Calculated properties

GaAs(100) grown on Hg2GeSe4(001) by r2SCAN+rVV10 with HSE06 band edges -> valence band offset of GaAs with respect to Hg2GeSe4 1.48 eV, conduction band offset of GaAs with respect to Hg2GeSe4 1.66 eV
monoclinic Al2O3(100) grown on Sr2NI(0001) by r2SCAN+rVV10 with HSE06 band edges -> valence band offset of Al2O3 with respect to Sr2NI -1.80 eV, conduction band offset of Al2O3 with respect to Sr2NI 2.04 eV